Bi2 O1 Sr4 [I4/mmm] by SevenNet-0 (machine-learned potential) => ΔHf -1.49 eV atom⁻¹
Nb1 Se2 Te2 W1 [P3m1] by rev-vdW-DF2 => ΔHf -0.45 eV atom⁻¹
Al9 Ti2 W1 [P4/mmm] by DFT-r2SCAN (remark: doubtful: it includes the strain energy of another functional's geometry) => ΔHf -0.26 eV atom⁻¹
Al2 In2 P1 Sb3 [Pmm2] by vdW-DF-C09 (remark: doubtful: it includes the strain energy of another functional's geometry) => ΔHf -0.12 eV atom⁻¹
S2 Se1 Te1 Zn4 [Cm] by DFT-PBEsol => ΔHf -0.62 eV atom⁻¹
S2 Sn1 [I-42d] by PBE+D3 => ΔHf -0.42 eV atom⁻¹ [experiment: S2 Sn1 (trigonal, P-3m1): formation enthalpy = -168 kJ/mol]
Cr1 F7 K3 [P4/mbm], FM spin arrangement by vdW-DF2 => ΔHf -3.12 eV atom⁻¹
AuAs3 [P4/mmm] by rSCAN (remark: doubtful: it includes the strain energy of another functional's geometry) => ΔHf 0.15 eV atom⁻¹